1. CsGeSbBr6 (P312, No. 149): r2SCAN0 calculated band gap 4.35 eV